Computed values

Formula  Case  Theory  Remark  Result
tantalum at the coincidence-lattice interface of iridium (111) with the (0001) face of β-phase Si$_{3}$N$_{4}$  solute coverage 1 atom per 1.60 nm², 25:3 coincidence cell, 30° rotation, Si$_{3}$N$_{4}$ strained 3.2% and 3.2%  RPBE  not checked against measurements; an idealized interface, with no sites tried inside the Si3N4  E$_{seg}$ at the most favorable segregation site, relative to a substitutional site in bulk Ir (negative if bound) -0.75 eV
Ta at the Ir/SiO$_{2}$ coincidence phase boundary, (111) plane of Ir against the O-terminated (0001) plane of α-quartz SiO$_{2}$  minimum-energy interstitial site, 1 solute atom/0.83 nm², supercell matching 13:4 surface cells, rotation θ = 13.9°, ε(SiO$_{2}$) = -0.4%, -0.4%  DFT-r2SCAN  not checked against measurements; an idealized interface, with no sites tried inside the SiO2; the partner has distorted; may depend strongly on the coverage  E$_{seg}$ relative to a substitutional site in bulk Ir (negative if bound) -2.46 eV
fcc Ir Σ7 (321)[$\bar{1}$11] symmetrical tilt boundary containing Ru  Ir substitutional site, 0.5 Å off the boundary plane, 1 solute/0.83 nm²  DFT-r2SCAN  this method missed its lab check  E$_{seg}$ relative to a substitutional site in bulk Ir (negative if bound) 0.15 eV
molybdenum at the coincidence-lattice interface between Ir(111) and the N-terminated (000$\bar{1}$) face of wurtzite-structure AlN  solute coverage 1 atom per 0.77 nm², 4:3 coincidence cell, 30° rotation, AlN strained 1% and 1%  DFT-r2SCAN  not checked against measurements; an idealized interface, with no sites tried inside the AlN  E$_{seg}$ at the most favorable segregation site, relative to a substitutional site in bulk Ir (negative if bound) -0.04 eV
Ti segregant at the Ta-terminated Ir(111)/WC-type TaN(0001) coincidence interface  solute occupying the most compressed Ir site, one per 1.02 nm², surface cells matched 16:13, rotated by 13.9°, TaN strained 2.7% and 2.7%  DFT-r2SCAN  not checked against measurements; an idealized interface, with no sites tried inside the TaN  E$_{seg}$ relative to a substitutional site in bulk Ir (negative if bound) 0.31 eV